Simulation summary

## tungsten germanide (W$_{3}$Ge$_{4}$) in I4/mmm, no. 139
hybrid DFT (HSE06) results
volume: 15.0 Å³ per atom

## GaAl5P3As3 in Pmm2
DFT (PBEsol) results
remark: doubtful
static dielectric constant: 11.6

## Eu2Mg2SiGe in Pmc21
DFT (r2SCAN) results
remark: without LO-TO splitting
highest zone-center phonon frequency: 280 cm⁻¹

## Nb2VRh in Ama2
DFT (r2SCAN) results
density of states within about 0.2 eV of the Fermi level: 0.728 states/eV per atom